Computed values

Q: What does r2SCAN give for the (100) surface plane of Sr21In8Pb7 [Fm-3m] (terminated by half a layer of Sr, with 4 Sr and 4 In beneath)?
A: The work function is 2.75 eV.

Q: What does r2SCAN give for the (111) surface plane of PtAlSi [F-43m] (Al-terminated, with Pt beneath)?
A: The work function is 4.31 eV.

Q: What does r2SCAN give for the (110) surface plane of ZrGa2 [Cmmm] (Ga-terminated, with Zr beneath)?
A: The work function is 4.33 eV.

Task: estimate the r2SCAN result for the (103) surface plane of ScCu2Si2 [I4/mmm] (Cu-terminated, with Si beneath).
Answer: work function 4.50 eV

Task: estimate the r2SCAN result for the (001) surface of Ce2WC2 [P42/mnm] (ending in 2 Ce over C).
Answer: work function 2.82 eV

Q: What does r2SCAN give for the (100) surface plane of RuPdAl2 [P4/mmm] (terminated by half a layer of RuPd, with 2 Al beneath)?
A: The work function is 3.93 eV.

Q: What does r2SCAN give for the (110) surface of Y2C3 [I-43d] (ending in half a plane of C over C)?
A: The work function is 3.47 eV.

Q: What does r2SCAN give for the (100) surface plane of Fe3Pt [Fm-3m] (terminated by half a layer of Fe, with FePt beneath)?
A: The work function is 4.04 eV.